DFT results

Calculations on Hg-1223 (HgBa₂Ca₂Cu₃O₈) (+0.5% biaxial strain in the (001) plane) with PBE+D3 (remark: doubtful: the average over energy may be far from the value at the Fermi level itself, and can even change the other way) yield a mean density of states in a window of roughly ±0.4 eV centred on EF of 0.147 states/eV per atom.